DFT results

With RPBE-D3//r2SCAN+rVV10, we obtain for SiH(NMe2)3 adsorbed on α-cristobalite SiO2(101) with 2.4 OSiMe3 and 2.4 OH per nm² (coverage 0.61 per nm², intact) (remark: not checked against measurements; distant slab atoms move, so it may depend on the cell's size; one of several forms of this termination) an adsorption energy (negative if bound) of -0.62 eV.

Calculations on HBr on 4H-SiC(0001) terminated by one OH group per surface Si atom (coverage 1.02 per nm², intact) with ωB97M-V//r2SCAN+rVV10 (remark: not checked against measurements; an idealized termination) yield an adsorption energy (negative if bound) of -0.27 eV.

Calculations on atomic O adsorbed on InP(100)-(2×2), ending in P dimers with one H each (coverage 0.72 per nm²) with ωB97M-V//r2SCAN+rVV10 (remark: not checked against measurements; a bond of the surface opens) yield an adsorption energy (negative if bound) of -5.33 eV and an adsorption energy (against half a free O2 molecule) of -2.66 eV.

With rev-vdW-DF2//r2SCAN+rVV10, we obtain for hexafluorobutadiene adsorbed on Si(110), with one H on each top Si atom (coverage 0.80 per nm², intact) (remark: not checked against measurements) an adsorption energy (negative if bound) of -0.29 eV.

Calculations on Si2H6 on the fluorinated (001) surface of monoclinic HfO2 carrying 7.6 bridging F atoms per nm² (coverage 0.95 per nm², intact) with rev-vdW-DF2//r2SCAN+rVV10 (remark: not checked against measurements; one of several forms of this termination; the surface is metastable, as it has a lower form) yield an adsorption energy (negative if bound) of -0.50 eV.

With RPBE, we obtain for PH3 over Ir(111) partly covered by a (2×2) O adlayer of one-quarter monolayer in fcc threefold hollows (coverage 0.98 per nm², intact) (remark: not checked against measurements; at best metastable, as a reacted form is lower in r2SCAN+rVV10) an adsorption energy (negative if bound) of -1.37 eV.

With optB88-vdW//rev-vdW-DF2, we obtain for SiH3N(CH3)2 adsorbed on the Si-terminated (112) surface of tetragonal MoSi2 (remark: the same calculation in rev-vdW-DF2 missed its lab check) an adsorption energy (negative if bound) of -1.30 eV and a formation energy (against CH4(g), NH3(g), SiH4(g) and H2(g)) of 0.27 eV.

Calculations on octafluorocyclobutane adsorbed on Ru(0001), with a full layer of H in fcc hollows (coverage 0.99 per nm², intact) with r2SCAN+rVV10 (remark: not checked against measurements) yield an adsorption energy (negative if bound) of -0.40 eV.

With r2SCAN+rVV10//rev-vdW-DF2, we obtain for Si2H6 on Si/Mo(110) at an Si precoverage of 10.7 atoms/nm² (1.12 nm² cell) (remark: the same calculation in rev-vdW-DF2 missed its lab check on clean surfaces) an adsorption energy (negative if bound) of -0.40 eV.

With rev-vdW-DF2//r2SCAN+rVV10, we obtain for SiF2 on amorphous Al2O3 with 7.2 OH/nm² (coverage 0.90 per nm², intact) (remark: not checked against measurements; one small patch, and a learned potential made the glass; the surface is metastable, as it has a lower form; a bond of the surface opens) an adsorption energy (negative if bound) of -1.50 eV.

With ωB97M-V//r2SCAN+rVV10, we obtain for OH on clean β-Si3N4(0001) (coverage 0.67 per nm², intact) (remark: not checked against measurements; the surface is metastable, as it has a lower form) an adsorption energy (negative if bound) of -4.24 eV.

With r2SCAN+rVV10, we obtain for the clean Ta(110) surface with adsorbed C6H5NH2 (coverage 0.81 per nm², intact) (remark: this method missed its lab check) an adsorption energy (negative if bound) of -3.91 eV.

With r2SCAN+rVV10, we obtain for CF2 on an initially clean (111) surface of CoSi2, topmost layers Si-Co-Si (coverage 0.91 per nm², intact) (remark: not checked against measurements; at best metastable, as a reacted form is lower in r2SCAN+rVV10) an adsorption energy (negative if bound) of -2.52 eV.

With r2SCAN+rVV10//rev-vdW-DF2, we obtain for vtms adsorbed on Al-terminated θ-CuAl2(001) (vtms: vinyltrimethylsilane, SiC5H12) (remark: the same calculation in rev-vdW-DF2 missed its lab check) an adsorption energy (negative if bound) of -1.71 eV and a formation energy (against CH4(g), SiH4(g) and H2(g)) of 1.76 eV.

Calculations on MeSH adsorbed on a free monolayer of MoS2 (coverage 0.72 per nm², intact) with HSE06-D3//r2SCAN+rVV10 (remark: not checked against measurements) yield an adsorption energy (negative if bound) of -0.40 eV.

Calculations on WF6 on clean hexagonal La2O3(0001) (coverage 0.83 per nm², intact) with r2SCAN+rVV10 (remark: not checked against measurements; a bond of the surface opens) yield an adsorption energy (negative if bound) of -2.81 eV.

With rev-vdW-DF2, we obtain for RuCp2 adsorbed on bare C54-TiSi2(001) (coverage 0.64 per nm², intact) (remark: not checked against measurements; partly dissociated, with a bond stretched by over 18%; the thin slab distorts; the surface is metastable, as it has a lower form) an adsorption energy (negative if bound) of -2.15 eV.

With r2SCAN+rVV10, we obtain for pyrrole adsorbed on bare θ-TaN(0001), ending in Ta (coverage 1.12 per nm², intact) (remark: this method missed its lab check; the surface is metastable, as it has a lower form) an adsorption energy (negative if bound) of -3.82 eV.

With rev-vdW-DF2//r2SCAN+rVV10, we obtain for CH4 on the fluorinated rutile TiO2(110) surface carrying 5.2 terminal and 5.2 bridging F atoms per nm² (coverage 0.87 per nm², intact) (remark: not checked against measurements; depends on the slab's thickness; the surface is metastable, as it has a lower form) an adsorption energy (negative if bound) of -0.11 eV.

Calculations on atomic F adsorbed on bare Si0.5Ge0.5(100), with buckled dimers (p(2×2)) (coverage 0.82 per nm²) with HSE06-D3//r2SCAN+rVV10 (remark: the same calculation in r2SCAN+rVV10 missed its lab check; one random arrangement of the alloy) yield an adsorption energy (negative if bound) of -5.26 eV and an adsorption energy (against half a free F2 molecule) of -4.49 eV.

Calculations on Al(N(CH3)2)F2 adsorbed on the aluminum-terminated (110) surface of γ-phase TiAl with rev-vdW-DF2 (remark: this method missed its lab check) yield an adsorption energy (negative if bound) of -2.52 eV and a formation energy (against Al(s), CH4(g), NH3(g), HF(g) and H2(g)) of -3.51 eV.

With r2SCAN+rVV10, we obtain for Si(nPr)(OMe)3 adsorbed on TiN(111), with a full layer of O in the places of the next N, and H on one O in three (coverage 0.62 per nm², intact) (remark: not checked against measurements; an idealized termination) an adsorption energy (negative if bound) of -1.21 eV.

With optB88-vdW//rev-vdW-DF2, we obtain for SiH2F2 adspecies on the Si termination of TaSi2(10-12) (remark: the same calculation in rev-vdW-DF2 missed its lab check) an adsorption energy (negative if bound) of -0.67 eV and a formation energy (against HF(g), SiH4(g) and H2(g)) of -3.26 eV.

Calculations on Ti(NMe2)4 adsorbed on bare Cu(111) (coverage 0.67 per nm², intact) with rev-vdW-DF2 (remark: the same calculation in r2SCAN+rVV10 missed its lab check) yield an adsorption energy (negative if bound) of -1.13 eV.